Calculated properties

## Hf0.5Zr0.5O2 with the monoclinic P21/c structure, La acceptors on 6.25% of the cation sublattice, O-site vacancies (1.56%) providing charge compensation, polar-phase (111) in-plane lattice, ε_∥ = +3%, this phase in its lowest-energy epitaxial orientation, single quasirandom Hf15Zr15La2O63 supercell
r2SCAN+rVV10 results
effective number of nearest neighbors of La: 6.1
mean bond length at La sites: 2.377 Å
effective number of nearest neighbors of Hf: 6.6
mean bond length at Hf sites: 2.130 Å
effective number of nearest neighbors of Zr: 6.6
mean bond length at Zr sites: 2.143 Å